r2SCAN gives Ga2CuNaSe4 in I-4, #82 an in-plane electron effective mass m*ab of 0.16 m_0 and an effective mass of electrons along the crystallographic c axis of 0.15 m_0.